Computed values

Compound; Symmetry; Method; Result
K4Fe2O5; P21/c; r2SCAN+U; "mean Bader basin volume V_Bader of K 19.4 Å^3; mean Bader basin volume V_Bader of Fe 10.1 Å^3; mean Bader basin volume V_Bader of O 17.2 Å^3"
magnesium iron oxide (Mg4FeO5); P-1, No. 2; r2SCAN+U; "mean Bader basin volume V_Bader of Mg 4.5 Å^3; mean Bader basin volume V_Bader of Fe 9.0 Å^3; mean Bader basin volume V_Bader of O 13.6 Å^3"
TiRh5Zn4; P4/mmm; r2SCAN; "mean Bader basin volume V_Bader of Ti 8.8 Å^3; mean Bader basin volume V_Bader of Rh 16.8 Å^3; mean Bader basin volume V_Bader of Zn 10.7 Å^3"
Cs5SbSe4Cl2; Amm2; r2SCAN+rVV10; "mean Bader basin volume V_Bader of Cs 39.5 Å^3; mean Bader basin volume V_Bader of Sb 22.4 Å^3; mean Bader basin volume V_Bader of Se 43.4 Å^3; mean Bader basin volume V_Bader of Cl 38.6 Å^3"
barium silver indium telluride (BaAg2InTe4); I-42m, No. 121; r2SCAN+rVV10; "mean Bader basin volume V_Bader of Ag 25.4 Å^3; mean Bader basin volume V_Bader of Ba 28.1 Å^3; mean Bader basin volume V_Bader of In 22.3 Å^3; mean Bader basin volume V_Bader of Te 39.6 Å^3"
PtSeS; C2/m, No. 12; r2SCAN+rVV10; "mean Bader basin volume V_Bader of Pt 16.7 Å^3; mean Bader basin volume V_Bader of Se 24.6 Å^3; mean Bader basin volume V_Bader of S 22.8 Å^3"
CaAgBiCl6; P-31c; r2SCAN+rVV10; "mean Bader basin volume V_Bader of Ag 19.9 Å^3; mean Bader basin volume V_Bader of Ca 13.1 Å^3; mean Bader basin volume V_Bader of Bi 20.3 Å^3; mean Bader basin volume V_Bader of Cl 31.3 Å^3"
potassium lithium copper chloride (KLiCu2Cl4); I222, No. 23; r2SCAN+rVV10; "mean Bader basin volume V_Bader of K 20.3 Å^3; mean Bader basin volume V_Bader of Li 3.6 Å^3; mean Bader basin volume V_Bader of Cu 16.3 Å^3; mean Bader basin volume V_Bader of Cl 30.4 Å^3"
V2P5O16; P2/c; r2SCAN+U; "mean Bader basin volume V_Bader of V 7.2 Å^3; mean Bader basin volume V_Bader of P 2.8 Å^3; mean Bader basin volume V_Bader of O 16.0 Å^3"
intermetallic Nb6Cr5Mn; Immm, No. 71; r2SCAN; "mean Bader basin volume V_Bader of Nb 15.6 Å^3; mean Bader basin volume V_Bader of Cr 13.9 Å^3; mean Bader basin volume V_Bader of Mn 14.9 Å^3"
intermetallic Y3Co7Cu2; R-3m, No. 166; r2SCAN; "mean Bader basin volume V_Bader of Y 14.6 Å^3; mean Bader basin volume V_Bader of Co 15.3 Å^3; mean Bader basin volume V_Bader of Cu 13.7 Å^3"
Ca4Te3I2; C2/m, No. 12; r2SCAN+rVV10; "mean Bader basin volume V_Bader of Ca 14.8 Å^3; mean Bader basin volume V_Bader of Te 51.4 Å^3; mean Bader basin volume V_Bader of I 51.7 Å^3"
Sr6P3N; R-3, No. 148; r2SCAN+rVV10; "mean Bader basin volume V_Bader of Sr 22.6 Å^3; mean Bader basin volume V_Bader of P 50.6 Å^3; mean Bader basin volume V_Bader of N 24.9 Å^3"
tantalum niobium germanide (TaNbGe4); C2/m, No. 12; r2SCAN; "mean Bader basin volume V_Bader of Ta 15.0 Å^3; mean Bader basin volume V_Bader of Nb 14.5 Å^3; mean Bader basin volume V_Bader of Ge 16.9 Å^3"
lanthanum magnesium rhodium arsenide (La2MgRh4As3); P-4m2, No. 115; r2SCAN; "mean Bader basin volume V_Bader of La 20.7 Å^3; mean Bader basin volume V_Bader of Mg 5.9 Å^3; mean Bader basin volume V_Bader of Rh 20.4 Å^3; mean Bader basin volume V_Bader of As 19.2 Å^3"
intermetallic CoIr2; I4/mmm, No. 139; r2SCAN; "mean Bader basin volume V_Bader of Co 9.7 Å^3; mean Bader basin volume V_Bader of Ir 15.0 Å^3"